Calculated properties

bare Cu(111) as against amorphous HfO2 with 6.7 × 10¹⁴ OH/cm², initial uptake of tetrakis(dimethylamido)zirconium with no inhibitor, precursor at 10 Pa | transition-state theory on rev-vdW-DF2//r2SCAN+rVV10 (no better than guessing on published processes) (remark: this method missed its lab check on sticking probabilities; first steps on ideal surfaces, not a film's selectivity; one patch of a glass that a learned potential made; this approach missed its lab check on selectivity; uptake on Cu(111) may be too high; uptake on HfO2 may be too high) | log10 of the uptake selectivity for Cu(111) over HfO2 (ratio of rates) at 150 °C -0.1 | log10 of the uptake selectivity for Cu(111) over HfO2 (ratio of rates) at 250 °C -1.1 | log10 of the uptake selectivity for Cu(111) over HfO2 (ratio of rates) at 350 °C -2.2